Calculated properties

| Formula | Space group | Functional | Bulk modulus [GPa] |
|---|---|---|---|
| As3B4Sb | P-43m | PBEsol | 129 |
| HfN4Nb3 | Pm-3m | PET-OMAD-S (machine-learned potential) | 309 |
| CdMgO6Pb2 | R3 | PET-MAD-S 1.6 (machine-learned potential) | 131 |
| copper tantalum telluride (Cu3TaTe4) | P-43m | r2SCAN+rVV10 | 38 |
| Cd6S5Se | P-4m2 | PET-OMAD-S+D3(BJ) (machine-learned potential) | 63 |
| As3In4P | Pm | PBEsol | 58 |
| Ga3P2Sb | P3m1 | revPBE+D3(BJ) | 69 |
| LiPdSn2 | Fm-3m | MACE-MPA-0 (machine-learned potential) | 67 |